DFT results

At the DFT (PBEsol) level, Al2AuTi3 [P4/mmm, #123] shows an energy of formation of -0.43 eV/atom. According to DFT (PBEsol), SrSb2O6 [C2/m] has an energy of formation of -1.89 eV/atom.